DFT results

1. TiSiC2 (P-4m2), neutral C vacancy (next to 2 Si and 2 Ti), 32-atom simulation cell, with respect to the elemental phases: SCAN+rVV10 (remark: doubtful: it includes the strain energy of another functional's geometry) ΔE_f 1.96 eV
2. D019 Ti3In (P63/mmc), Au substituting for In, 1 in 6: r2SCAN+SOC average DOS within approximately ±0.4 eV of the Fermi level 1.189 states/eV per atom